| compound | space group | system | theory | remark | result |
|---|---|---|---|---|---|
| HfVO4 | P2/c | - | r2SCANh | the magnetic order is undecided | max. atomic moment 0.77 μ_B; volume magnetization μ0M 0.00 T; lowest energy among non-FM spin configurations, referenced to FM -1 meV per magnetic atom |
| Ga3AlN4 | Cm | - | r²SCAN | - | formation energy from the elements -0.88 eV per atom |
| Th5Pb3 | P63/mcm | (0001) surface | r²SCAN | - | surface energy per unit area 1.11 J m⁻² |
| Ga3SiCN3 | Pm | Ni on Ga's site | the study of a defect (r2SCAN, against HSE06's band edges) | - | defect formation energy at mid-gap under the most favorable growth conditions 3.81 eV |